{"formula": "CsPt4P2", "sg": "Cmmm, #65", "xc": "DFT (r2SCAN)", "current spin polarization P (majority minus minority) [%]": 0.0, "smallest unscreened plasma frequency for any polarisation direction [eV]": 0.82, "intraband plasma frequency maximised over crystal directions [eV]": 3.80, "ρλ figure of merit [10⁻¹⁶ Ω m²]": 29.8, "ρλ along the best axis [10⁻¹⁶ Ω m²]": 18.5, "ρλ along the worst axis [10⁻¹⁶ Ω m²]": 289.8}
{"formula": "Hf2Pb", "sg": "I4/mmm, #139", "xc": "DFT-PBEsol", "current spin polarization P (majority minus minority) [%]": 0.0, "largest minus smallest principal plasma frequency [eV]": 1.06}
{"formula": "TiTa2Se6", "sg": "P-31m, #162", "xc": "DFT (r2SCAN)", "current spin polarization P (majority minus minority) [%]": 0.0, "smallest unscreened plasma frequency for any polarisation direction [eV]": 1.56, "intraband plasma frequency maximised over crystal directions [eV]": 4.61, "ρλ figure of merit [10⁻¹⁶ Ω m²]": 18.0, "ρλ along the best axis [10⁻¹⁶ Ω m²]": 12.7, "ρλ along the worst axis [10⁻¹⁶ Ω m²]": 101.0}
{"formula": "Sr2OsN3", "sg": "Immm, #71", "xc": "DFT (r2SCAN)", "current spin polarization P (majority minus minority) [%]": 0.0, "smallest unscreened plasma frequency for any polarisation direction [eV]": 0.16, "maximum ω_p along any direction with the r2SCAN meta-GGA [eV]": 5.49, "ρλ figure of merit [10⁻¹⁶ Ω m²]": 47.3, "ρλ along the best axis [10⁻¹⁶ Ω m²]": 16.2, "root mean square Fermi velocity [10⁵ m/s]": 9.90}
{"formula": "PrB2C2", "sg": "P4/mbm", "xc": "r²SCAN+rVV10", "current spin polarization P (majority minus minority) [%]": 0.0, "root mean square Fermi velocity [10⁵ m/s]": 7.87, "smallest unscreened plasma frequency for any polarisation direction [eV]": 4.94, "ρλ figure of merit [10⁻¹⁶ Ω m²]": 15.4, "ρλ along the best axis [10⁻¹⁶ Ω m²]": 15.1, "ρλ along the worst axis [10⁻¹⁶ Ω m²]": 16.0}
{"formula": "Ca4IrN3", "sg": "Amm2", "xc": "r²SCAN+rVV10", "current spin polarization P (majority minus minority) [%]": 0.0, "root mean square Fermi velocity [10⁵ m/s]": 9.60, "smallest unscreened plasma frequency for any polarisation direction [eV]": 0.05, "ρλ figure of merit [10⁻¹⁶ Ω m²]": 41.2, "ρλ along the best axis [10⁻¹⁶ Ω m²]": 13.8, "largest principal value of ω_p [eV]": 5.85}
{"formula": "RhSn4", "sg": "P3121, #152", "xc": "DFT (r2SCAN)", "current spin polarization P (majority minus minority) [%]": 0.0, "smallest unscreened plasma frequency for any polarisation direction [eV]": 1.93, "intraband plasma frequency maximised over crystal directions [eV]": 2.82, "ρλ figure of merit [10⁻¹⁶ Ω m²]": 37.4, "ρλ along the best axis [10⁻¹⁶ Ω m²]": 25.5, "ρλ along the worst axis [10⁻¹⁶ Ω m²]": 48.8}
{"formula": "LaIrB", "sg": "P21/c", "xc": "DFT-PBE", "current spin polarization P (majority minus minority) [%]": 0.0}
{"formula": "ThCoSi2", "sg": "Cmcm, #63", "xc": "DFT (r2SCAN)", "current spin polarization P (majority minus minority) [%]": 0.0, "smallest unscreened plasma frequency for any polarisation direction [eV]": 2.52, "intraband plasma frequency maximised over crystal directions [eV]": 4.82, "ρλ figure of merit [10⁻¹⁶ Ω m²]": 14.8, "ρλ along the best axis [10⁻¹⁶ Ω m²]": 10.9, "ρλ along the worst axis [10⁻¹⁶ Ω m²]": 34.8}
{"formula": "VCoB2", "sg": "Pnma, #62", "xc": "DFT (r2SCAN)", "current spin polarization P (majority minus minority) [%]": 0.0, "smallest unscreened plasma frequency for any polarisation direction [eV]": 1.77, "intraband plasma frequency maximised over crystal directions [eV]": 2.33, "ρλ figure of merit [10⁻¹⁶ Ω m²]": 19.1, "ρλ along the best axis [10⁻¹⁶ Ω m²]": 15.8, "ρλ along the worst axis [10⁻¹⁶ Ω m²]": 27.0}
{"formula": "Zr2PdN", "sg": "Cmcm", "xc": "DFT (r2SCAN)", "current spin polarization P (majority minus minority) [%]": 0.0, "smallest unscreened plasma frequency for any polarisation direction [eV]": 3.53, "intraband plasma frequency maximised over crystal directions [eV]": 4.56, "ρλ figure of merit [10⁻¹⁶ Ω m²]": 11.4, "ρλ along the best axis [10⁻¹⁶ Ω m²]": 9.4, "ρλ along the worst axis [10⁻¹⁶ Ω m²]": 12.9}
{"formula": "BaRhH2", "sg": "Cmcm, #63", "xc": "r²SCAN+rVV10", "current spin polarization P (majority minus minority) [%]": 0.0, "root mean square Fermi velocity [10⁵ m/s]": 6.07, "smallest unscreened plasma frequency for any polarisation direction [eV]": 1.64, "ρλ figure of merit [10⁻¹⁶ Ω m²]": 31.0, "ρλ along the best axis [10⁻¹⁶ Ω m²]": 13.7, "ρλ along the worst axis [10⁻¹⁶ Ω m²]": 92.9}
{"formula": "Sc6IrTe2", "sg": "P-62m, #189", "xc": "DFT (r2SCAN)", "current spin polarization P (majority minus minority) [%]": 25, "smallest unscreened plasma frequency for any polarisation direction [eV]": 1.35, "intraband plasma frequency maximised over crystal directions [eV]": 2.51, "ρλ figure of merit [10⁻¹⁶ Ω m²]": 29.4, "ρλ along the best axis [10⁻¹⁶ Ω m²]": 16.2, "ρλ along the worst axis [10⁻¹⁶ Ω m²]": 50.0}
{"formula": "A15 Zr3Au", "xc": "DFT (r2SCAN)", "current spin polarization P (majority minus minority) [%]": 0.0, "smallest unscreened plasma frequency for any polarisation direction [eV]": 3.65, "intraband plasma frequency maximised over crystal directions [eV]": 3.65, "ρλ figure of merit [10⁻¹⁶ Ω m²]": 14.2, "ρλ along the best axis [10⁻¹⁶ Ω m²]": 14.2, "ρλ along the worst axis [10⁻¹⁶ Ω m²]": 14.2}
{"formula": "LiScCu2Al4", "sg": "I4/mmm, #139", "xc": "DFT (r2SCAN)", "current spin polarization P (majority minus minority) [%]": 0.0}
{"formula": "Li4PdPt3", "sg": "P-6m2, #187", "xc": "r²SCAN+rVV10", "current spin polarization P (majority minus minority) [%]": 0.0, "root mean square Fermi velocity [10⁵ m/s]": 9.35, "smallest unscreened plasma frequency for any polarisation direction [eV]": 3.52, "ρλ figure of merit [10⁻¹⁶ Ω m²]": 10.0, "ρλ along the best axis [10⁻¹⁶ Ω m²]": 7.4, "ρλ along the worst axis [10⁻¹⁶ Ω m²]": 34.0}
{"formula": "Sr2MgSi", "sg": "P4/nmm, #129", "xc": "DFT (r2SCAN)", "current spin polarization P (majority minus minority) [%]": 0.0, "smallest unscreened plasma frequency for any polarisation direction [eV]": 0.17, "intraband plasma frequency maximised over crystal directions [eV]": 2.23, "ρλ figure of merit [10⁻¹⁶ Ω m²]": 51.9, "ρλ along the best axis [10⁻¹⁶ Ω m²]": 34.9, "root mean square Fermi velocity [10⁵ m/s]": 3.09}
{"formula": "LaCu4PO", "sg": "Cmcm, #63", "xc": "r²SCAN+rVV10", "current spin polarization P (majority minus minority) [%]": 0.0, "root mean square Fermi velocity [10⁵ m/s]": 5.82, "smallest unscreened plasma frequency for any polarisation direction [eV]": 0.30, "ρλ figure of merit [10⁻¹⁶ Ω m²]": 25.7, "ρλ along the best axis [10⁻¹⁶ Ω m²]": 15.2, "intraband plasma frequency maximised over crystal directions [eV]": 4.72}
{"formula": "Ba2GeP", "sg": "Pnma", "xc": "r²SCAN+rVV10", "current spin polarization P (majority minus minority) [%]": 0.0, "root mean square Fermi velocity [10⁵ m/s]": 3.17, "smallest unscreened plasma frequency for any polarisation direction [eV]": 0.55, "ρλ figure of merit [10⁻¹⁶ Ω m²]": 58.4, "ρλ along the best axis [10⁻¹⁶ Ω m²]": 28.3, "ρλ along the worst axis [10⁻¹⁶ Ω m²]": 432.5}
{"formula": "BaAc3Au4", "sg": "Pm", "xc": "r²SCAN+rVV10", "current spin polarization P (majority minus minority) [%]": 0.0, "root mean square Fermi velocity [10⁵ m/s]": 3.50, "smallest unscreened plasma frequency for any polarisation direction [eV]": 2.86, "ρλ figure of merit [10⁻¹⁶ Ω m²]": 20.9, "ρλ along the best axis [10⁻¹⁶ Ω m²]": 19.7, "ρλ along the worst axis [10⁻¹⁶ Ω m²]": 22.9}
{"formula": "Ca2La3Ge3", "sg": "P63/mcm", "xc": "r²SCAN+rVV10", "current spin polarization P (majority minus minority) [%]": 35, "root mean square Fermi velocity [10⁵ m/s]": 3.38, "smallest unscreened plasma frequency for any polarisation direction [eV]": 1.17, "ρλ figure of merit [10⁻¹⁶ Ω m²]": 116.9, "ρλ along the best axis [10⁻¹⁶ Ω m²]": 112.4, "ρλ along the worst axis [10⁻¹⁶ Ω m²]": 119.2}
{"formula": "Y2CoRuI", "sg": "P63mc, #186", "xc": "r²SCAN+rVV10", "current spin polarization P (majority minus minority) [%]": -36, "root mean square Fermi velocity [10⁵ m/s]": 2.83, "smallest unscreened plasma frequency for any polarisation direction [eV]": 1.22, "ρλ figure of merit [10⁻¹⁶ Ω m²]": 46.5, "ρλ along the best axis [10⁻¹⁶ Ω m²]": 36.9, "ρλ along the worst axis [10⁻¹⁶ Ω m²]": 96.5}
{"formula": "ScGe", "sg": "Cmcm", "xc": "DFT (r2SCAN)", "current spin polarization P (majority minus minority) [%]": 0.0, "smallest unscreened plasma frequency for any polarisation direction [eV]": 2.29, "intraband plasma frequency maximised over crystal directions [eV]": 5.79, "ρλ figure of merit [10⁻¹⁶ Ω m²]": 15.8, "ρλ along the best axis [10⁻¹⁶ Ω m²]": 7.4, "ρλ along the worst axis [10⁻¹⁶ Ω m²]": 50.1}
{"formula": "CaNbO3", "sg": "Imma, #74", "xc": "DFT (r2SCAN)", "current spin polarization P (majority minus minority) [%]": 3, "smallest unscreened plasma frequency for any polarisation direction [eV]": 3.97, "intraband plasma frequency maximised over crystal directions [eV]": 4.37, "ρλ figure of merit [10⁻¹⁶ Ω m²]": 14.5, "ρλ along the best axis [10⁻¹⁶ Ω m²]": 13.5, "ρλ along the worst axis [10⁻¹⁶ Ω m²]": 15.4}
{"formula": "CsIn2Bi2", "sg": "I4/mmm, #139", "xc": "r²SCAN+rVV10", "current spin polarization P (majority minus minority) [%]": 0.0, "root mean square Fermi velocity [10⁵ m/s]": 10.17, "smallest unscreened plasma frequency for any polarisation direction [eV]": 0.97, "ρλ figure of merit [10⁻¹⁶ Ω m²]": 43.1, "ρλ along the best axis [10⁻¹⁶ Ω m²]": 29.6, "ρλ along the worst axis [10⁻¹⁶ Ω m²]": 465.3}
{"formula": "zinc-blende AgO", "xc": "DFT (r2SCAN)", "current spin polarization P (majority minus minority) [%]": -85, "smallest unscreened plasma frequency for any polarisation direction [eV]": 4.15, "intraband plasma frequency maximised over crystal directions [eV]": 4.15, "ρλ figure of merit [10⁻¹⁶ Ω m²]": 10.5, "ρλ along the best axis [10⁻¹⁶ Ω m²]": 10.5, "ρλ along the worst axis [10⁻¹⁶ Ω m²]": 10.5}
{"formula": "LaThP2", "sg": "R-3m", "xc": "DFT (r2SCAN)", "current spin polarization P (majority minus minority) [%]": 0.0}
{"formula": "Ti2NbAu", "sg": "P42/mmc, #131", "xc": "r²SCAN+rVV10", "current spin polarization P (majority minus minority) [%]": 0.0}
{"formula": "Y3ScGe3", "sg": "R3c, #161", "xc": "DFT (r2SCAN)", "current spin polarization P (majority minus minority) [%]": 0.0, "smallest unscreened plasma frequency for any polarisation direction [eV]": 0.62, "intraband plasma frequency maximised over crystal directions [eV]": 0.62, "ρλ figure of merit [10⁻¹⁶ Ω m²]": 477.4, "ρλ along the best axis [10⁻¹⁶ Ω m²]": 474.6, "ρλ along the worst axis [10⁻¹⁶ Ω m²]": 483.2}
{"formula": "NiBi6Br", "sg": "C2/m, #12", "xc": "r²SCAN+rVV10", "current spin polarization P (majority minus minority) [%]": 0.0, "root mean square Fermi velocity [10⁵ m/s]": 5.09, "smallest unscreened plasma frequency for any polarisation direction [eV]": 1.20, "ρλ figure of merit [10⁻¹⁶ Ω m²]": 45.6, "ρλ along the best axis [10⁻¹⁶ Ω m²]": 19.2, "ρλ along the worst axis [10⁻¹⁶ Ω m²]": 160.2}
{"formula": "Cs3PtGe4", "sg": "P42/mcm, #132", "xc": "r²SCAN+rVV10", "current spin polarization P (majority minus minority) [%]": 0.0, "root mean square Fermi velocity [10⁵ m/s]": 4.80, "smallest unscreened plasma frequency for any polarisation direction [eV]": 0.43, "ρλ figure of merit [10⁻¹⁶ Ω m²]": 48.7, "ρλ along the best axis [10⁻¹⁶ Ω m²]": 16.9, "ρλ along the worst axis [10⁻¹⁶ Ω m²]": 835.8}
{"formula": "TaTeSe", "sg": "P3m1, #156", "xc": "r²SCAN+rVV10", "current spin polarization P (majority minus minority) [%]": 0.0, "root mean square Fermi velocity [10⁵ m/s]": 4.95, "smallest unscreened plasma frequency for any polarisation direction [eV]": 2.27, "ρλ figure of merit [10⁻¹⁶ Ω m²]": 15.2, "ρλ along the best axis [10⁻¹⁶ Ω m²]": 11.6, "ρλ along the worst axis [10⁻¹⁶ Ω m²]": 38.5}